Computed values

## amorphous In-Ga-Zn oxide (In:Ga:Zn = 2:1:1), Ga atom (bonded to 4 O at 1.82 to 1.88 Å), defect-free, quenched sample 4
LAK on r2SCAN geometries results
remark: such values missed their lab check; a learned potential made the glass
gallium-71 quadrupolar coupling C_Q: 5.8 MHz

## P2 on Rh(211)
rev-vdW-DF2 results
remark: a pose with a barely broken bond is lower; some starts fell apart, so it may be short-lived
minimum adsorbate–surface P–Rh distance: 2.26 Å
d(P–P) in the adsorbate: 2.36 Å

## dissociative ionization of gaseous As(SH) to As + SH⁺ + 2 e⁻ by electron impact
r2SCAN-D4//ωB97X-D3(BJ) results
remark: not checked against measurements
0 K thermochemical limit for the reaction: 12.98 eV

## amorphous Al2O3 surface with an OH density of 7.2 nm⁻², reaction O-H* + MoCl5 → O-MoCl4* + HCl at a full inhibitor layer of benzenethiol (bound by PhSH + OH* → C6H5S* + H2O; 2.7 per nm²), simulation cell cross-section 1.11 nm²
r2SCAN+rVV10 results
remark: not checked against measurements; from a constrained structure, not a true saddle; one patch of a glass that a learned potential made; the slab has a lower form
ΔE‡ relative to the separated reactants: -0.10 eV
energy barrier with respect to the adsorbed state: 1.58 eV
increase in TS energy caused by the inhibitor, relative to the uninhibited surface, each at its best site: 1.21 eV

## silicon, B_Si center, -1 charge state, T_d symmetry
PBEsol at r2SCAN's lattice results
mean bond length d_B–Si from the defect B to its 4 nearest Si atoms (64-atom host supercell, 1×1×1 k-mesh): 2.083 Å

## amorphous Ga2O3, O atom (bonded to 3 Ga; 3.14 Å from the defect) at an O vacancy holding two H (charge 0; as two H on metals; the missing O was bonded to 3 Ga; nearest metals Ga at 1.8 Å, Ga at 1.8 Å, Ga at 2.5 Å, Ga at 3.1 Å and Ga at 3.5 Å)
r2SCAN results
remark: not checked against measurements; a learned potential made the glass; with the core hole its sign may differ
initial-state O 1s core-level binding energy shift relative to the O average in the defect-free film: 0.24 eV
initial-state O 1s core-level shift (CLS) from the same atom's binding energy in the pristine structure: -0.01 eV

## sinoite (disilicon dinitride oxide), nearest-neighbor H_i–B_Si pair, charge -1, spin 1/2, about C1 symmetry, nucleus: B with 1 O at 1.48 Å and 3 N at 1.59 to 1.61 Å, part of the defect, 2.97 Å from the atom with the most spin
HSE06 results
remark: this charge is never the stable one; in a test radical the isotropic part was over 25% off the all-electron value
principal ¹¹B hyperfine coupling constant of smallest magnitude: -1.06 MHz
¹¹B principal hyperfine component A_2 (intermediate in magnitude): 1.30 MHz
¹¹B hyperfine tensor eigenvalue of largest magnitude: -1.47 MHz
core-polarization correction to the ¹¹B Fermi-contact hyperfine coupling: 0.03 MHz

## gaseous SnO2, name: tin dioxide
binary-encounter-Bethe (BEB) theory on Hartree-Fock orbitals with an ωB97M-V threshold results
σ_max (total electron-impact ionization): 6.53 Å²

## tetragonal (P42/nmc) phase of ZrO2 doped with Y on 6.25% of cation sites, with 1.56% of the O sites vacant for charge compensation, -3% biaxial strain relative to the polar phase's (111) plane, lowest-energy orientation for this phase, one Zr30Y2O63 SQS cell
r2SCAN+rVV10 results
remark: not checked against measurements; the tetragonal cell is distorted, and is tetragonal only on average
ε_∞ (mean): 4.97

## gas-phase protolysis Rh(acac)3 + CH3OH → Rh(CH3O)(acac)2 + Hacac, Hacac: acetylacetone (enol), acac: acetylacetonate
transition-state theory with Eckart tunneling on PBE0-D3(BJ)//ωB97X-D3(BJ) results
remark: the same calculation in ωB97M-V missed its lab check on rates; in ωB97M-V at 300 °C it's limited by the products' separation, so only an upper bound; a second search found a slower path, over a saddle
log10 k_HPL at 100 °C (k in cm³/molecule/s): -27.2
log10 k_HPL at 200 °C (k in cm³/molecule/s): -22.9
log10 k_HPL at 300 °C (k in cm³/molecule/s): -20.6
log10 k_HPL at 400 °C (k in cm³/molecule/s): -19.4

## nitrogen substituting for oxygen in amorphous InGaZnO4 generated with a cooling rate of 3 K/ps, O site, original bond lengths 1.98 Å (Zn) and 2.15, 2.17, 2.19 Å (In)
DD-PBE0 results
remark: a learned potential made the glass; not checked against measurements, and a related check on crystals missed; a single hole may be bound too weakly; one site in one model
E_CBM - E(+1/0): 1.40 eV
E_CBM - E(0/-1): 1.38 eV
E(+1/0) - E_VBM: 2.18 eV
E(0/-1) - E_VBM: 2.20 eV

## the aqueous equilibrium [Sc(OH)2(H2O)4]⁺ ⇌ [Sc(OH)3(H2O)3] + H⁺
ωB97M-V/SMD//B3LYP-D4 with 12 explicit outer waters plus a DLPNO-CCSD(T) correction found without them results
remark: the same calculation in ωB97M-V/SMD missed its lab check; the method's mean absolute error on like measurements is 1.9 log units
acid dissociation exponent at 25 °C: 8.7

## Cl⁻ formation from gaseous ZrFCl by electron-induced ion-pair dissociation, leaving ZrF⁺
CCSD(T)//ωB97X-D3(BJ) results
remark: not checked against measurements
0 K thermochemical limit for the reaction: 8.38 eV

## hafnium oxide in P21/c, monoclinic, baddeleyite, a < b < c, β = 100°, uniaxial tensile stress along [010]
r2SCAN results
lateral strain in the [100] direction at 10.9% elongation: -4.2 %
lateral strain in the [100] direction at 11.2% elongation: -4.2 %
lateral strain in the [100] direction at 11.6% elongation: -4.2 %

## a-In-Ga-O (cation ratio In:Ga = 2:1), O atom (bonded to 2 In and 1 Ga; 2.95 Å from the defect) at an O vacancy holding two H (charge 0; as two H on metals; the missing O was bonded to 3 In and 1 Ga; nearest metals Ga at 1.9 Å, In at 2.2 Å, In at 2.3 Å, In at 2.5 Å and In at 3.4 Å)
HSE06 on r2SCAN geometries results
remark: such values missed their lab check; a learned potential made the glass
¹⁷O quadrupolar coupling constant C_Q: 5.43 MHz

## decomposition of adsorbed MoO(NH3)Cl3 to adsorbed MoOCl3 and NH3 over the Mo/N-terminated (001) surface of β-Mo2N
harmonic transition-state theory on RPBE//rev-vdW-DF2 results
remark: the program warned about an electronic state; a lower minimum than the products' lies just after the saddle; only an estimate, as no saddle converged
log10 of the reverse rate coefficient in s⁻¹ per surface site at 300 °C, for unit coverages of the reacting species: 7.3

## post-reaction complex of the ligand exchange RuF5 + BH3 → RuHF4 + BH2F in the gas phase, S = 3/2
PBE0-D3(BJ)//ωB97X-D3(BJ) results
remark: not checked against measurements
enthalpy at 298 K with respect to the infinitely separated reactants: -245.9 kJ mol⁻¹

## lanthanum-doped Ga0.75Sc0.25N, hexagonal BN-like polymorph with planarity enforced, 8.33% cation-site doping, fully relaxed Ga32Sc12La4N48 supercell, one special quasi-random structure
HSE06 on r2SCAN+rVV10 geometries results
remark: this method missed its lab check
computed band gap E_g (counting any defect levels): 2.4 eV

## reaction Ru(PhEt)* + O* → Ru(cyclo[C(CHCH3)CHCHCHCHCH])* + OH* on Ru(10-11), PhEt: ethylbenzene
optB88-vdW//rev-vdW-DF2 results
remark: this method puts whole depositions too far uphill
surface reaction energy ΔE, each adsorbate in its own cell: -0.07 eV

## clean NiSi(010) (Pnma setting, b the shortest axis), surface Ni atom (bonded to 4 Si, and to C and Al of the adsorbate; 0.2 Å above the adsorbate-free surface's top heavy atom) beside reacted AlEt3 (split into C4H10Al (on Ni) and C2H5 (on Si)), surface coverage 0.89 nm⁻²
RPBE ΔSCF on r2SCAN+rVV10 geometries results
remark: its lab check passed, but had no case like this; the thin slab distorts; the surface is metastable, as it has a lower form; its calibration, in a metal, may not carry over; other products may be lower
E_B(Ni 2p3/2) (E_F = 0, calibrated to one experimental line): 853.17 eV

## zinc-blende GaAs in F-43m, Mg migration by the interstitial mechanism, path: the lowest for long-range travel, charge +2
PBEsol results
migration energy ΔE_m: 0.78 eV

## dissociative ionization of gas-phase GeF3Cl by electron impact to give GeF3⁺ + Cl + 2e⁻
CCSD(T)//ωB97X-D3(BJ) results
remark: not checked against measurements
0 K thermochemical limit for the reaction: 14.10 eV

## regular In-O bonding site near the all-amorphous interface of HfO2 on In2O3, 0.5 Å into the amorphous In2O3 from interface 1, total charge 0, reaction: among the atoms of In-O + H2, a step that breaks In-O, In-O, In-O, In-O, In-O, In-O and H-H and forms In-O, In-O, In-O, In-H, In-H, In-O, In-O, In-O and O-H
HISS + transition-state theory with a kT/h prefactor results
remark: one path at one site in one model; a more direct path may be much lower; may include a change elsewhere in the stack; not checked against measurements
log10(k_forward [s⁻¹]), ZPE included, at 125 °C: 1.4
log10(k_forward [s⁻¹]), ZPE included, at 400 °C: 6.3
zero-point-corrected log10 of the reverse reaction rate in s⁻¹ at 125 °C: -9.9
zero-point-corrected log10 of the reverse reaction rate in s⁻¹ at 400 °C: -0.3

## wurtzite-type Al0.75Sc0.25N containing Zr at 6.25% of cation sites and charge-balancing cation vacancies at 2.08% of cation sites, (0001)-oriented film at -3% biaxial strain, single Al32Sc12Zr3N48 special quasirandom structure, monodomain
LDA results
remark: the same calculation in r2SCAN+rVV10 missed its lab check
effective thin-film piezoelectric coefficient d33,f (substrate-clamped, along the surface normal): 8.59 pm/V

## gas-phase reaction Ge(NMe2)4 + HF → GeF(NMe2)3 + HNMe2
transition-state theory on ωB97M-V//PBE0-D3(BJ) results
remark: not checked against measurements; the reactants first form a complex; the barrier from the reactants' complex may be much higher
log10 of the pseudo-first-order rate coefficient (s⁻¹) at 200 °C under 100 Pa of the co-reactant: 2.9
log10 of the pseudo-first-order rate coefficient (s⁻¹) at 300 °C under 100 Pa of the co-reactant: 2.9
log10 of the pseudo-first-order rate coefficient (s⁻¹) at 400 °C under 100 Pa of the co-reactant: 2.9

## Si dangling bond back-bonded to three O atoms near the SiO2/Si(110) interface, 4.3 Å into the amorphous SiO2 from interface 2, total charge 0, reaction: Si• + H2 → Si-H + H
RPBE results
remark: one path at one site in one model; the reactants have a lower arrangement; the same calculation in HSE06 missed its lab check
energy change from the isolated neutral dangling bond and gaseous H2 to the initial state: 0.65 eV

## gaseous SnI2⁻, doublet, anion of: tin diiodide
ωB97X-D3(BJ) results
stockholder (Hirshfeld) charge on Sn: -0.18 e
per-atom I Hirshfeld charge: -0.41 e
Hirshfeld spin density on Sn: 0.85
spin population (Hirshfeld) of each iodine atom: 0.07

## polar orthorhombic (Pca21) HfO2 with Gd on 12.5% of the cation sites and Nb on 12.5% of the cation sites, stress-free, one quasi-random Hf24Gd4Nb4O64 cell
PBEsol results
remark: not checked against measurements
unit-cell parameter a: 5.255 Å
lattice constant b: 5.051 Å
unit-cell edge c: 5.076 Å

## amorphous In-Ga-Zn-O (In:Ga:Zn = 4:1:1), In atom (bonded to 5 O at 2.04 to 2.47 Å), non-defective cell, melt-quench realization 2
LAK on r2SCAN geometries results
remark: such values missed their lab check, which had only other elements; a learned potential made the glass
¹¹⁵In NQCC (C_Q): 261 MHz

## indium antimonide, Na_i center, chemical potentials referenced to the elemental phases
r2SCAN+rVV10 with HSE06 band edges results
remark: an unsure finite-size correction; a lower state may be missing; not checked against measurements
E_form (E_F at midgap): -0.70 eV
stable charge state q at midgap E_F: 1 e

## two-atom system of uncharged Na and Br in free space, spin-polarized (unrestricted), lowest state found
scalar-relativistic r2SCAN results
net number of unpaired spins at a separation of 1.8 Å: 0.00
net number of unpaired spins at a separation of 2 Å: 0.00

## HCl + Zn(OH)(OIn(OH)2(H2O))(H2O)2 → In(OH)3(H2O) + ZnCl(OH)(H2O)2 in aqueous solution, un-ionized molecules at 1 M in pure water, without explicit solvation
ωB97M-V/SMD//B3LYP-D4 results
remark: checked against only a few measurements
Gibbs free energy change for the reaction at 25 °C: -48.4 kJ mol⁻¹
electronic reaction energy: -24.4 kJ mol⁻¹